| Crystal | Symmetry | Case | Theory | Remark | Work function (of the face with V, on the side cut with Ta outermost) [eV] |
|---|---|---|---|---|---|
| tantalum nitride (TaN) | P-6m2 | cleavage along a (10-10) plane doped with V at Ta sites, WC-type structure, 2.95 V per nm² or 1 per 4 primitive cells of the plane, neutral cell, cut between atomic planes 1.70 Å apart, with N outermost on one side and Ta on the other, with V on the relaxed surface after cleaving | DFT (r2SCAN) | r2SCAN probably overstates the clean faces' magnetism; the clean faces are a reconstruction, which may need heat to form | 3.91 |